Calculated properties

decane (space group P-1), pressurized to 1 GPa by HSE06+D3 -> theoretical smallest direct gap 8.307 eV
InScGe2O7 (space group C2), C2 order with 33% unlike pairs by r2SCAN -> formation energy per atom -2.33 eV atom⁻¹